We ran r2SCAN+rVV10 on LuCrB₄ [Pbam] and found that its theoretical density is 8.00 g/cc, its energy relative to competing phases is -136 meV atom⁻¹, its atomization energy per atom is 6.34 eV atom⁻¹ and its DOS at EF is 0.03 per eV per atom. We ran DFT-r2SCAN on BiIr₂O₆ [P3̄1m] and found that its shear modulus of elasticity is 59 GPa and its E is 156 GPa. When Ga₂GeS [I4̄2d] is calculated with DFT-r2SCAN, the theoretical density is 4.59 g/cc, the energy relative to competing phases is 9 meV atom⁻¹ and the atomization energy per atom is 3.50 eV atom⁻¹. We ran band alignment in G0W0 (on r2SCAN's bands) on a (100)-oriented ordered Ga₀.₅Al₀.₅Sb surface [P4̄m2] and found that its ionization energy (G0W0) is 5.46 eV, its E_vac − E_CBM (G_0W_0) is 4.19 eV, its height of the G0W0 conduction band minimum above the proton reduction level at pH 7 is -0.17 eV, its E(O2/H2O) − E_VBM (G0W0, pH 7) is 0.20 eV and its min(HER margin, OER margin) at pH = 7 (G0W0, lowest-energy facet) is -0.17 eV. When a (112)-oriented Ca₂Eu₂In₂N surface [I4₁/amd] is calculated with DFT-r2SCAN, the workfunction is 2.5 eV. When LiCaSb [F-43m] is calculated with HSE06 with spin-orbit coupling, the ΔEg (smallest vertical gap minus band gap, HSE06 with SOC) is 0.71 eV and the decrease in the HSE06 bandgap on including SOC is 0.22 eV. When Sr₄Ta₆O₁₉ [I23] is calculated with r2SCAN+rVV10, the V/N is 14 Å³ per atom. When InSb₂Se [P4/mmm] is calculated with DFT-PBEsol, the computed VBM–CBM gap is 0.0 eV.